DFT results

When the band of the O-H stretch of OH bonded to Si (one mode per cell) at the reacting site before the step O-MoOCl3* + NH3 → O-MoOCl2(NH2)* + HCl (earlier: MoOCl4 binds at O-H and loses Cl as HCl) on α-cristobalite SiO₂(101) surface with 4.9 single silanol groups per nm² (1.6 nm² cell) is calculated with PBEsol (remark: not checked against measurements), the infrared band strength per cell for out-of-plane polarisation is 8.9 km/mol. We ran rev-vdW-DF2 on the band of the Ge-Si stretch of Si bonded to three C and Ge (mixed with the skeletal bend at Si bonded to three C and Ge; one mode per cell) at the reacting site after the step Ge-H* + SiMe3(NMe2) → Ge-SiMe3* + HNMe2 on H-terminated Ge(111) (one H per surface Ge atom) (1.2 nm² cell) (remark: not checked against measurements; the product may have lower forms) and found that its infrared band strength per cell for out-of-plane polarisation is 4.0 km/mol. When the band of the bend of GeH bonded to Si (one mode per cell) at the reacting site after the step GeH3* → GeH* + H2(g) (at two bonded surface atoms (Si-GeH3 and Si-H)) on otherwise hydrogen-terminated Si(110) surface (1.3 nm² cell) is calculated with r²SCAN+rVV10 (remark: not checked against measurements; the product may have lower forms), the infrared band strength per cell for out-of-plane polarisation is 1.3 km/mol. We ran r²SCAN+rVV10 on the band of the symmetric C-H stretch of CH3 bonded to Al (5 modes per cell) at the reacting site after the step O-SiMe3* + Al2Me6 → O-Al2Me5* + SiMe4 (earlier: SiMe3(NMe2) binds at O-H and loses NMe2 as HNMe2) on hydroxylated α-Al2O3(0001), with 15.3 bridging OH per nm² (1.4 nm² cell) (remark: not checked against measurements; the product may have lower forms) and found that its infrared band strength per cell for out-of-plane polarisation is 19 km/mol. We ran PBEsol on the band of the bend of OH bonded to Ga (one mode per cell) at the reacting site before the step O-H* + O-Si(SiCl3)Cl2* → (O)2Si(SiCl3)Cl* + HCl (earlier: Si2Cl6 binds at O-H and loses Cl as HCl; SiCl3 = trichlorosilyl) on amorphous InGaZnO₄ with a surface OH density of 6.9 nm⁻² (1.2 nm² cell) (remark: not checked against measurements; one small patch, and a learned potential made the glass) and found that its infrared band strength per cell for out-of-plane polarisation is 9.9 km/mol. We ran r²SCAN+rVV10 on the band of the symmetric N-H stretch of NH2 bonded to Hf (the higher in wavenumber of 2 such; one mode per cell) at the reacting site after the step N-H* + N-Hf(NH2)3* → (N)2Hf(NH2)2* + NH3 (earlier: HfCl4 binds at N-H and loses Cl as HCl, then NH3 replaces the grafted group's Cl with NH2, releasing HCl (three times)) on β-Si₃N₄(0001) with 6.0 NH₂/nm² and 6.0 NH/nm² (1.5 nm² cell) (remark: not checked against measurements; the product may have lower forms) and found that its infrared band strength per cell for out-of-plane polarisation is 0.5 km/mol. We ran rev-vdW-DF2 on the band of the symmetric Ru-C stretch of CH3 bonded to three Ru (one mode per cell) at the reacting site before the step Me* → CH2* + H* (earlier: Me is adsorbed alone) on pristine Ru(0001) slab (1.0 nm² cell) (remark: not checked against measurements) and found that its infrared band strength per cell for out-of-plane polarisation is 0.2 km/mol. When the band of the antisymmetric deformation of CH3 bonded to Si (mixed with the antisymmetric deformation of CH3 bonded to Al; 4 modes per cell) at the reacting site after the step SiMe3* → SiMe2* + Me* (earlier: SiMe3(NMe2) dissociates at its bond to NMe2) on pristine Al(111) slab (1.1 nm² cell) is calculated with rev-vdW-DF2 (remark: not checked against measurements; the product may have lower forms), the infrared band strength per cell for out-of-plane polarisation is 1.5 km/mol. When the band of the bend of OH bonded to two La (the highest in wavenumber of 3 such; one mode per cell) at the reacting site before the step O-H* + HfCl4 → O-HfCl3* + HCl on hydroxylated hexagonal La₂O₃(0001) surface with 10.0 OH/nm² (1.2 nm² cell) is calculated with PBEsol (remark: not checked against measurements; one of several forms of this termination), the infrared band strength per cell for out-of-plane polarisation is 1.8 km/mol. When the band of the Hf-O stretch of OH bonded to two Hf (the lower in wavenumber of 2 such; one mode per cell) at the reacting site after the step O-H* + HfCl4 → O-HfCl3* + HCl on hydroxylated m-HfO₂(1̄11) with 2.3 terminal and 2.3 bridging OH groups per nm² (1.3 nm² cell) is calculated with PBEsol (remark: not checked against measurements; the product may have lower forms; less sure, as it couples to atoms that were held), the infrared band strength per cell for out-of-plane polarisation is 2.5 km/mol. When the band of the symmetric C-H stretch of CH3 bonded to Al (one mode per cell) at the reacting site after the step AlMe2(OiPr) → AlMe(OiPr)* + Me* on pristine Mo(110) slab (1.1 nm² cell) is calculated with r²SCAN+rVV10 (remark: not checked against measurements; the product may have lower forms), the infrared band strength per cell for out-of-plane polarisation is 6.7 km/mol. When the band of the symmetric C-H stretch of CH3 bonded to N (6 modes per cell) at the reacting site after the step O-H* + Hf(NMe2)4 → O-Hf(NMe2)3* + HNMe2 on Si₀.₅Ge₀.₅(100), with OH on each dimer's Si and H on its Ge, on alternate sides of the row (1.2 nm² cell) is calculated with rev-vdW-DF2 (remark: not checked against measurements; one random arrangement of the alloy; the product may have lower forms), the infrared band strength per cell for out-of-plane polarisation is 51 km/mol.